{"compound": "tetragonal tungsten bronze Ba3Nb5O15", "method": "r2SCAN meta-GGA", "bulk modulus [GPa]": 171}